- clean Cu(111), surface Cu atom (bonded to H and 9 Cu, and to Si of the adsorbate; 0.1 Å above the adsorbate-free surface's top heavy atom) beside reacted SiH3Cl (split into ClH2Si (on Cu) and H (on Cu)), 1.14 nm⁻² coverage: r²SCAN on r²SCAN+rVV10 geometries (remark: other products may be lower) Q_Bader of Cu (ground state) 0.04 e, QTAIM charge of Cu in the presence of the core hole, including the hole's charge 0.55 e
- argon–lanthanum neutral-atom pair in isolation, lowest state found, E(AB) − E(A) − E(B): scalar-relativistic ωB97M-V (remark: not checked against measurements) interatomic potential at 0.6 Å 989.1 eV, interatomic potential at 0.7 Å 598.4 eV, interatomic potential at 0.8 Å 386.8 eV, interatomic potential at 0.9 Å 261.1 eV, interatomic potential at 1 Å 180.2 eV, interatomic potential at 1.1 Å 124.1 eV
- wurtzite ZnO (P63mc), C_i migration, path: the lowest for long-range travel within one plane, charge +4: r²SCAN (remark: not checked against measurements) migration barrier Em 1.59 eV
- amorphous Ga2O3 (a-Ga2O3), O atom (bonded to 3 Ga; to 4 Ga without the defect; 2.54 Å from the defect) at an O vacancy (charge 0; the missing O was bonded to 3 Ga; nearest metals Ga at 1.5 Å, Ga at 1.6 Å, Ga at 2.2 Å, Ga at 3.4 Å and Ga at 3.5 Å): r²SCAN (remark: not checked against measurements; a learned potential made the glass; with the core hole its sign may differ) initial-state O 1s core-level shift (CLS) from the mean O binding energy in the defect-free film -0.06 eV, initial-state O 1s core-level shift (CLS) from the same atom's binding energy in the pristine structure -0.10 eV
- reaction Mo((CH3)3CN)2(N(CH3)2)* → Mo((CH3)3CN)(N(CH3)2)* + (CH3)3CN* on Si-terminated tetragonal MoSi2(112): RPBE//rev-vdW-DF2 (remark: a lower path, on which other bonds change too, may exist) barrier height from the adsorbed reactant to the transition state 0.92 eV
- 2×1-reconstructed Si(001), otherwise H-terminated, reaction SiHCl* → Si* + HCl(g) (elimination from an adsorbed fragment; the group's Cl leaves with one of its own H atoms) bridging the two atoms of one dimer (Si and Si), 2.36 nm² supercell: rev-vdW-DF2//r²SCAN+rVV10 (remark: not checked against measurements) reaction barrier 2.39 eV, barrier for the back reaction of the adsorbed products 0.24 eV
- gas-phase reaction Co(guan)3 → Co(guan)2 + guan, guan: N,N'-diisopropyl-2-dimethylamidoguanidinato: a collision-limit estimate on ωB97M-V//PBE0-D3(BJ) (remark: not checked against measurements; the functionals disagree widely; a ground state's spin is unsure; at the collision or kT/h limit) upper-bound log10 k(p→∞) at 400 °C, with k in s⁻¹ 13.1
- MoCp(CO)2(NO) adsorbed on Mo(321): detailed balance with unit sticking on RPBE//rev-vdW-DF2 (remark: the same calculation in rev-vdW-DF2 missed its lab check on binding energies) log10 k_des (s⁻¹) at 200 °C -14.4, log10 k_des (s⁻¹) at 300 °C -8.2, log10 k_des (s⁻¹) at 400 °C -3.9
- amorphous InGaO_x (In/Ga = 1/5), O atom (bonded to 1 In and 2 Ga; 3.23 Å from the defect) at an O vacancy holding one H (charge -1; as H on metal; the missing O was bonded to 1 In and 2 Ga; nearest metals Ga at 1.9 Å, In at 2.0 Å, Ga at 2.4 Å, Ga at 3.4 Å and Ga at 3.6 Å): r²SCAN (remark: such values missed their lab check; a learned potential made the glass; metals trap two of the electrons, and in HSE06 such forms are almost never as stable as charge +1) ¹⁷O C_Q 4.69 MHz, electric field gradient asymmetry parameter 0.36
- CH3C(CH)(O)C(CH)CH2(a) → CH3C(O)C(CH)CH2(a) + CH(a) on the ruthenium (10-11) surface: r²SCAN+rVV10//rev-vdW-DF2 (remark: the same calculation in rev-vdW-DF2 missed its lab check) barrier height from the adsorbed reactant to the transition state 0.53 eV
- phosphorus-doped germanium (Fd-3m) with a substitutional dopant concentration of 3.4×10²⁰ cm⁻³ (0.781 at.%), periodically repeated neutral dopants, lattice constants fixed at the undoped r2SCAN values, no SOC, L-point conduction band edge: HSE06 on r²SCAN geometries (remark: this method missed its lab check) Burstein–Moss shift ΔEBM (undoped host, rigid bands, same electron concentration) 0.358 eV, optical effective mass of the undoped host in the rigid-band approximation at the same electron concentration 0.146 m₀, bare plasma frequency ωp of the pristine host under rigid-band n-type doping to the same carrier density 1.80 eV
- dissociative attachment process e + MoHF4 → F⁻ + MoHF3 in the gas phase: CCSD(T)//ωB97X-D3(BJ) (remark: not checked against measurements) thermodynamic threshold energy at 0 K 0.49 eV